First-principles data

crystal & case & method & remark & result \\
\hline
gas-phase reaction Ru(C2H5)Cp(CO)2 + SiH(OSiH3)3 → Ru(Si(OSiH3)3)Cp(CO)2 + C2H6 & second reactant: a molecular model of a hydride; surface modeled: silica & r²SCAN-D4//ωB97X-D3(BJ) & not checked against measurements; part of the path wasn't followed, so the barrier may be higher; a far lower saddle may exist & activation enthalpy ΔH‡ at 298 K for the singlet pathway from isolated reactants 100.1 kJ/mol \\
the gas-phase protolysis SiBr4 + HCOOH → SiBr3OCHO + HBr & - & ωB97M-V//ωB97X-D3(BJ) & this method missed its lab check on activation energies; part of the path wasn't followed, so the barrier may be higher & activation enthalpy ΔH‡ at 298 K for the singlet pathway from isolated reactants 72.0 kJ/mol \\
gas-phase proton-transfer reaction Zn(C₂H₅)₂ + HCOOH → Zn(C₂H₅)(HCOO) + C₂H₆ & - & ωB97M-V//ωB97X-D3(BJ) & this method missed its lab check on activation energies & activation enthalpy ΔH‡ at 298 K for the singlet pathway from isolated reactants -4.4 kJ/mol \\
gas-phase proton-transfer reaction IrF₆ + HCOOH → Ir(HCOO)F₅ + HF & - & PW6B95-D3(BJ)//ωB97X-D3(BJ) & the same calculation in ωB97M-V missed its lab check on activation energies; strong spin-orbit coupling is left out & H(TS) − H(separated reactants) at 298 K on the quartet path 129.0 kJ/mol \\
gas-phase reaction WO2Br2 + H2 → WO2HBr + HBr & - & r²SCAN-D4//PBE0-D3(BJ) & not checked against measurements & ΔH‡ (298 K), one step, relative to separated reactants 142.9 kJ/mol \\
gas-phase reaction MoO2Br2 + SiCl(OSiH3)3 → MoO2BrCl + SiBr(OSiH3)3 & second reactant: a molecular model of a chloride; surface modeled: silica & PW6B95-D3(BJ)//ωB97X-D3(BJ) & not checked against measurements & activation enthalpy ΔH‡ at 298 K for the singlet pathway from isolated reactants 94.0 kJ/mol \\
gas-phase reaction PH2(tBu) + H2O → PH2(OH) + isobutane & - & r²SCAN-D4//PBE0-D3(BJ) & not checked against measurements; the barrier from the reactants' complex may be much higher & ΔH‡ (298 K), one step, relative to separated reactants 274.5 kJ/mol \\
bimolecular gas-phase exchange MoI₄ + SiH₂Cl₂ → MoClI₃ + SiH₂ClI & - & r²SCAN-D4//ωB97X-D3(BJ) & not checked against measurements & enthalpic barrier at 298 K from infinitely separated reactants along the triplet reaction path 86.7 kJ/mol \\
gas-phase reaction Rh(MeCp)(chd) → Rh(cyclo[CH2CHCHCHCHCH]) + cyclo[C(CH3)CHCH2CHCH] & chd: 1,3-cyclohexadiene & RPBE//PBE0-D3(BJ) & the same calculation in ωB97M-V missed its lab check on main-group barriers; the saddle lies below the separated products & activation enthalpy at 298 K (one step) 256.2 kJ/mol \\
gas-phase reaction BBr3 + HF → BFBr2 + HBr & - & ωB97M(2)//PBE0-D3(BJ) & not checked against measurements; the barrier from the reactants' complex may be much higher & ΔH‡ (298 K), one step, relative to separated reactants 59.8 kJ/mol \\
gas-phase reaction Si(CH3)3(N(C(CH3)(NCH3))(CH3)) → HMe-amd + Si(CH2)(CH3)2 & HMe-amd: N,N'-dimethylacetamidine & RPBE//PBE0-D3(BJ) & the same calculation in ωB97M-V missed its lab check on main-group barriers & activation enthalpy at 298 K (one step) 250.8 kJ/mol \\
the gas-phase reaction ZrCl3(OiPr) → ZrCl3(OH) + propene & - & ωB97M(2)//PBE0-D3(BJ) & not checked against measurements & enthalpy of activation at 298 K (one step) 220.9 kJ/mol \\
gas-phase reaction AsH2(iBu) → AsH3 + Me2C=CH2 & - & ωB97M-V//PBE0-D3(BJ) & not checked against measurements & enthalpy of activation at 298 K (one step) 269.6 kJ/mol; Gibbs activation energy of the one-step reaction at 298 K and 1 bar 270 kJ/mol; Gibbs activation energy of the one-step reaction at 500 K and 1 bar 269 kJ/mol; Gibbs activation energy of the one-step reaction at 700 K and 1 bar 268 kJ/mol \\
gas-phase proton-transfer reaction Al(CH₃)₂Cl + HCOOH → Al(HCOO)(CH₃)₂ + HCl & - & PBE0-D3(BJ)//ωB97X-D3(BJ) & the same calculation in ωB97M-V missed its lab check on activation energies & activation enthalpy ΔH‡ at 298 K for the singlet pathway from isolated reactants -18.6 kJ/mol \\
gas-phase reaction WF6 + NH3 → WF5(NH2) + HF & - & ωB97M-V//PBE0-D3(BJ) & not checked against measurements; the barrier from the reactants' complex may be much higher & ΔH‡ (298 K), one step, relative to separated reactants 88.1 kJ/mol; activation Gibbs energy ΔG‡ at 298 K and 1 bar for a single step, with separated reactants as the zero of energy 130 kJ/mol; activation Gibbs energy ΔG‡ at 500 K and 1 bar for a single step, with separated reactants as the zero of energy 159 kJ/mol; activation Gibbs energy ΔG‡ at 700 K and 1 bar for a single step, with separated reactants as the zero of energy 188 kJ/mol \\
the gas-phase ligand exchange SiHCl3 + SiH2I2 → SiHCl2I + SiH2ClI & - & ωB97M-V//ωB97X-D3(BJ) & not checked against measurements & activation enthalpy ΔH‡ at 298 K for the singlet pathway from isolated reactants 164.3 kJ/mol \\
gas-phase reaction Zn(OtBu)2 + H2S → Zn(OtBu)(SH) + tBuOH & - & ωB97M-V//PBE0-D3(BJ) & not checked against measurements; the reactants first form a complex; the barrier from the reactants' complex may be much higher & ΔH‡ (298 K), one step, relative to separated reactants -15.4 kJ/mol; activation Gibbs energy ΔG‡ at 298 K and 1 bar for a single step, with separated reactants as the zero of energy 32 kJ/mol; activation Gibbs energy ΔG‡ at 500 K and 1 bar for a single step, with separated reactants as the zero of energy 65 kJ/mol; activation Gibbs energy ΔG‡ at 700 K and 1 bar for a single step, with separated reactants as the zero of energy 98 kJ/mol \\
the gas-phase reaction Al(iPr)3 + H2O → Al(iPr)2(OH) + C3H8 & - & ωB97M-V//PBE0-D3(BJ) & not checked against measurements; the reactants first form a complex; the barrier from the reactants' complex may be much higher & ΔH‡ (298 K), one step, relative to separated reactants -21.6 kJ/mol; activation Gibbs energy ΔG‡ at 298 K and 1 bar for a single step, with separated reactants as the zero of energy 29 kJ/mol; activation Gibbs energy ΔG‡ at 500 K and 1 bar for a single step, with separated reactants as the zero of energy 63 kJ/mol; activation Gibbs energy ΔG‡ at 700 K and 1 bar for a single step, with separated reactants as the zero of energy 97 kJ/mol \\
vapor-phase abstraction reaction of WO₂Cl₂ with hydrogen atoms producing WO₂Cl and HCl & - & PW6B95-D3(BJ)//ωB97X-D3(BJ) & the same calculation in ωB97M-V missed its lab check on activation energies; the saddle lies below the separated products; strong spin-orbit coupling is left out & H(TS) − H(separated reactants) at 298 K on the doublet (S = 1/2) surface 13.3 kJ/mol \\
bimolecular gas-phase exchange SiCl₄ + BH₃ → SiHCl₃ + BH₂Cl & - & CCSD(T)//ωB97X-D3(BJ) & not checked against measurements & activation enthalpy ΔH‡ at 298 K for the singlet pathway from isolated reactants 66.8 kJ/mol \\
gas-phase oxidative addition Ru(tmm)(CO)2 + CH3CH2I → Ru(C2H5)(tmm)I(CO)2 & tmm: trimethylenemethane & ωB97M-V//ωB97X-D3(BJ) & this method missed its lab check on activation energies; backside and radical paths weren't searched & activation enthalpy ΔH‡ at 298 K for the singlet pathway from isolated reactants 60.0 kJ/mol \\
gas-phase reaction TiCpEt3 → TiCpHEt2 + C2H4 & - & ωB97M(2)//PBE0-D3(BJ) & not checked against measurements & enthalpy of activation at 298 K (one step) 126.0 kJ/mol \\
gas-phase reaction MoCl4 + SiH4 → MoHCl3 + SiH3Cl & - & PBE0-D3(BJ) & not checked against measurements; oxidative addition wasn't searched & ΔH‡ (298 K), one step, relative to separated reactants 85.8 kJ/mol; activation entropy at 298 K and 1 bar for a single step, relative to separated reactants -131 J/(mol K) \\
gas-phase reaction Ru(chd)(CO)2 + Si(OH)2(OSiH3)2 → RuH(OSi(OH)(OSiH3)2)(chd)(CO)2 & second reactant: a molecular model of a geminal silanol; surface modeled: silica; chd: 1,3-cyclohexadiene & PBE0-D3(BJ)//ωB97X-D3(BJ) & not checked against measurements & activation enthalpy ΔH‡ at 298 K for the singlet pathway from isolated reactants 66.1 kJ/mol \\